First-principles data

| Formula | Space group | Theory | Result |
|---|---|---|---|
| LaPt<sub>2</sub>B | P6<sub>2</sub>22 | DFT (r2SCAN) | ħω_p,a 2.5 eV; ħω_p,c 3.2 eV |
| PdRhO2 | R-3m | DFT (r2SCAN) | unscreened plasma frequency 3.4 eV; Fermi-surface rms of the electron group velocity 0.60 ×10⁶ m/s; Allen–Dynes logarithmically averaged phonon energy 14 meV; coupling-weighted RMS phonon energy 20 meV; λ⟨ω²⟩ 49 meV²; phonon energy at which the cumulative electron-phonon coupling λ(ω) reaches half its total 12 meV |
| CuGeAsTe | R3m | PBEsol+SOC | unscreened plasma frequency 2.7 eV; Fermi-surface rms of the electron group velocity 0.49 ×10⁶ m/s; Allen–Dynes logarithmically averaged phonon energy 10 meV; coupling-weighted RMS phonon energy 16 meV; λ⟨ω²⟩ 78 meV²; phonon energy at which the cumulative electron-phonon coupling λ(ω) reaches half its total 9.1 meV |
| B2 MnNi | - | DFT-PBEsol | spin-resolved plasma frequency (majority channel) 4.1 eV; Fermi-level DOS of majority-spin electrons 0.12 per eV per atom; majority-spin electron–phonon coupling constant λ 0.067; transport e-ph coupling strength of majority-spin electrons 0.056; minority-spin plasma energy 3.7 eV; minority-spin DOS at E<sub>F</sub> 0.70 per eV per atom |
| La<sub>2</sub>Rh<sub>5</sub>B<sub>4</sub> | Fmmm | DFT (r2SCAN) | unscreened plasma frequency 2.7 eV; Fermi-surface rms of the electron group velocity 0.34 ×10⁶ m/s; Allen–Dynes logarithmically averaged phonon energy 21 meV; coupling-weighted RMS phonon energy 32 meV; λ⟨ω²⟩ 350 meV²; phonon energy at which the cumulative electron-phonon coupling λ(ω) reaches half its total 16 meV |
| BaNi<sub>2</sub>Ga | R-3m | DFT (r2SCAN) | unscreened plasma frequency 3.7 eV; Fermi-surface rms of the electron group velocity 0.51 ×10⁶ m/s; Allen–Dynes logarithmically averaged phonon energy 12 meV; coupling-weighted RMS phonon energy 15 meV; λ⟨ω²⟩ 59 meV²; phonon energy at which the cumulative electron-phonon coupling λ(ω) reaches half its total 13 meV |
| Ti<sub>3</sub>GeO | Cmcm | DFT (r2SCAN) | unscreened plasma frequency 2.9 eV; Fermi-surface rms of the electron group velocity 0.30 ×10⁶ m/s; N(E<sub>F</sub>) for both spins 0.48 per eV per atom; electron-phonon coupling parameter λ<sub>ep</sub> 0.45; electron–phonon transport coupling constant λ<sub>tr</sub> 0.43; phonon energy at which the cumulative transport electron-phonon coupling reaches half its total 28 meV |
| La3Mg3In8 | Immm | DFT (r2SCAN) | unscreened plasma frequency 3.0 eV; Fermi-surface rms of the electron group velocity 0.51 ×10⁶ m/s; N(E<sub>F</sub>) for both spins 0.34 per eV per atom; electron-phonon coupling parameter λ<sub>ep</sub> 0.34; electron–phonon transport coupling constant λ<sub>tr</sub> 0.35; phonon energy at which the cumulative transport electron-phonon coupling reaches half its total 9.7 meV |
| LaPdAu<sub>4</sub> | P-6m2 | DFT (r2SCAN) | unscreened plasma frequency 4.7 eV; Fermi-surface rms of the electron group velocity 0.62 ×10⁶ m/s; N(E<sub>F</sub>) for both spins 0.44 per eV per atom; electron-phonon coupling parameter λ<sub>ep</sub> 0.65; electron–phonon transport coupling constant λ<sub>tr</sub> 0.64; phonon energy at which the cumulative transport electron-phonon coupling reaches half its total 4.5 meV |
| SrAu<sub>3</sub>Ge | P4/nmm | DFT (r2SCAN) | unscreened plasma frequency 5.2 eV; Fermi-surface rms of the electron group velocity 0.73 ×10⁶ m/s; Allen–Dynes logarithmically averaged phonon energy 4.0 meV; coupling-weighted RMS phonon energy 7.4 meV; λ⟨ω²⟩ 74 meV²; phonon energy at which the cumulative electron-phonon coupling λ(ω) reaches half its total 3.2 meV |
| B27 TiSi | - | DFT (r2SCAN) | unscreened plasma frequency 2.5 eV; Fermi-surface rms of the electron group velocity 0.38 ×10⁶ m/s; N(E<sub>F</sub>) for both spins 0.23 per eV per atom; electron-phonon coupling parameter λ<sub>ep</sub> 0.12; electron–phonon transport coupling constant λ<sub>tr</sub> 0.12; phonon energy at which the cumulative transport electron-phonon coupling reaches half its total 29 meV |
| V6SnSb | Pm-3 | PBEsol+SOC | unscreened plasma frequency 2.8 eV; Fermi-surface rms of the electron group velocity 0.23 ×10⁶ m/s; Allen–Dynes logarithmically averaged phonon energy 18 meV; coupling-weighted RMS phonon energy 23 meV; λ⟨ω²⟩ 320 meV²; phonon energy at which the cumulative electron-phonon coupling λ(ω) reaches half its total 26 meV |